DFT results

With HSE06+D3, we obtain for solid hydrogen peroxide (HO) (space group P41212) (+0.8% biaxial strain in the (110) plane) a calculated band gap of 7.29 eV.

Calculations on B2NP (space group Pmn21) (at 12 GPa) with PET-OMat-S (machine-learned potential) yield a volume of 8.2 Å³/atom.

With r²SCAN+D3(BJ), we obtain for Ba2H3Br (space group P-3m1) (remark: without LO-TO splitting) a highest zone-center phonon of 916 cm-1.

With PBEsol+D3(BJ), we obtain for Al2GaBN4 (space group I-42m, #121) a volume of 9.3 Å³/atom.